First-principles data

Compound  System  Method  Remark  e²qQ/h for ⁶⁹Ga [MHz]  net spin within the atom's Voronoi cell [electrons]
gallium nitride (GaN)  technetium dopant on a gallium site, charge +2, spin 1, about C3v symmetry, nucleus: Ga with 4 N at 1.94 to 1.96 Å, 5.53 Å from the atom with the most spin, mean of 3 alike  r²SCAN on HSE06 geometries  -  5.70  0.000
monoclinic Ga2O3  defect pair of a sulfur dopant on an oxygen site and a magnesium dopant on a gallium site, charge 0, spin 1/2, on the O site with 3 Ga at a mean 1.91 Å and the Ga site with 6 O at a mean 2.00 Å, about C1 symmetry, nucleus: Ga with 4 O at 1.82 to 1.88 Å, 2.89 Å from the atom with the most spin  r²SCAN on HSE06 geometries  this charge is never the stable one  17.1  -0.004